Simulation summary

low-cristobalite SiO2 (101) facet terminated by single silanols at 4.9/nm², Ni atom (in a molecule with no bond to the surface; bonded to 4 O) of intact adsorbed Ni(acac)2, 0.61 nm⁻² coverage; PBEsol ΔSCF on r²SCAN+rVV10 geometries (remark: not checked against measurements; less sure for a transition metal in a compound); core-level Ni 2p3/2 binding-energy shift (relative to Ni bonded to 4 O in gaseous Ni(acac)2): 0.73 eV